{"formula": "Mn3Nd2Ge3Si2", "sg": "Ibam", "xc": "PBE", "V/N [Å^3/atom]": 17.4}
{"formula": "TiTaMo4", "sg": "Amm2", "case": "+1.6% uniaxial strain along [001]", "xc": "PET-OMat-S (machine-learned potential)", "V/N [Å^3/atom]": 16.2}
{"formula": "Cs2KScI6", "sg": "Fm-3m", "xc": "r2SCAN", "V/N [Å^3/atom]": 48.0}
{"formula": "MnMo3C3", "sg": "Cmcm", "xc": "PBE", "V/N [Å^3/atom]": 10.5}